Crystal & Case & Method & Remark & C_Q (e²qQ/h) of ⁷¹Ga [MHz] & EFG tensor asymmetry \\
\hline
amorphous form of InGaZnO$_{4}$ & Ga atom (with a share of the trapped electrons; neighbours O at 1.89, 1.89 and 2.02 Å; nearest metal Zn at 2.38 Å; 1.96 Å from the defect) at an O vacancy (charge 0; the missing O was bonded to 1 In, 1 Ga and 2 Zn; nearest metals Zn at 1.5 Å, Ga at 2.0 Å, Zn at 2.3 Å, In at 2.9 Å and Ga at 3.3 Å) & DFT (r2SCAN) & such values missed their lab check; a learned potential made the glass; the sign means little, as η is near 1 & -27.4 & 0.98 \\